Task: estimate the PBEsol+D3(BJ) result for ordered Na0.75Li0.25H (space group Pm-3m) (remark: doubtful: the cell and its end members may not have kept one structure).
Answer: mixing enthalpy with respect to Fm-3m LiH and Fm-3m NaH 46.67 meV/atom